At the HSE06+D3(BJ) level, a nanosheet of Re2S3Se (P-1, no. 2) (1L) shows an ionization potential of 6.2 eV.
At the TM level, a neutral Zn vacancy in YCuZnAl2 (I4mm, no. 107) (supercell of 25 atoms) (remark: doubtful: the average over energy may be far from the value at the Fermi level itself, and can even change the other way) shows a mean density of states in a window of roughly ±0.4 eV centred on E_F of 0.463 states/eV per atom.
According to vdW-DF-C09, Cu-site Cd in anti-ReO3 Cu3N (substituted fraction x = 1/24) (remark: doubtful: it includes the strain energy of another functional's geometry) has a ΔE_sub of 0.2 eV.
According to r2SCAN, Au7CuSn8 (P-3m1) has a mean density of states in a window of roughly ±0.4 eV centred on E_F of 0.337 states/eV per atom.
According to PBEsol, Ca3Zn2Ge4 (110) (C2/m, no. 12) (11.7-Å-thick slab) has a vacuum work function of 3.3 eV.
According to PBEsol, O-site Cl (4-fold site) in orthorhombic perovskite NaUO3 (substituted fraction x = 1/24) has a lattice parameter along the a axis of 5.897 Å, a unit-cell parameter b of 8.436 Å, a c of 5.773 Å, an average distance from the dopant site to its 4 nearest neighbors of 2.641 Å and a change in average atomic volume of 2.585 %.
At the HSE06 level, InNiO3 (Pnma, no. 62) shows a calculated E_g of 0.0 eV.
At the r2SCAN level, Hf substituting for La in LaPd4Al (Cmmm) (1 in 6) shows a lattice parameter along the a axis of 5.580 Å, a unit-cell parameter b of 8.655 Å, a c of 4.440 Å, an average distance from the dopant site to its 18 nearest neighbors of 3.262 Å and a change in average atomic volume of -1.639 %.
According to r2SCAN, the (110) surface of Mn4FePtNi4 (P4/m) (14.1 Å film) has a mean density of states in a window of roughly ±0.2 eV centred on E_F of 0.458 states/eV per atom, a spin polarization near the Fermi level of -32.76 % and a largest atomic spin magnetic moment of 4.204 μB.
At the r2SCAN level, the (101) surface of RuNi4Al5 (P4/mmm) (11.4 Å film) shows a vacuum work function of 4.4 eV.
According to r2SCAN, TaPd2Au (Fmmm, no. 69) has a mean atomic volume of 16 A^3/atom.
At the r2SCAN level, the (11-20) surface of GeSi6C (R3m) (9.2 Å film) shows a surface energy γ of 1.4 J/m2.
According to MS2, In-site Zn in InBiO4 (P2/c, no. 13) (substituted fraction x = 1/4) (remark: doubtful: it includes the strain energy of another functional's geometry) has a ΔE_sub of 3.3 eV.
According to r²SCAN+SOC, CaMgIn (001) (P4/nmm, no. 129) (16.4-Å-thick slab) has a vacuum work function of 2.9 eV.
At the r2SCAN level, neutral antisite Al on the Ga sublattice (site 1 of 3) in Ga3Al3N5P (Cm, no. 8) (supercell of 36 atoms) shows a mean radial displacement of the defect's first coordination shell (positive outward) of -0.042 Å and a maximum host-atom displacement of 0.053 Å.
According to PBEsol+U, Rh substituting for Co in ThCoSb (F-43m) (1 in 8) has a calculated largest gap near E_F of 0.598 eV and a calculated energy gap between occupied and unoccupied states of 0.598 eV.